GW (G0W0 from r²SCAN) run on AgGaSTe (Cc, monoclinic) finished: calculated E_gap = 1.64 eV
r2SCAN meta-GGA run on Sc2TiN3 (I4/mmm) (remark: without LO-TO splitting) finished: highest Γ-point phonon frequency = 626 cm-1